DFT results

Formula  Space group  Method  Plasma energy of the free electrons [eV]
eta-Ti3NiAl2N  -  r²SCAN, from the optical spectrum  1.61
Ag3SbTe4  C2/m  r²SCAN+rVV10, from the optical spectrum  4.10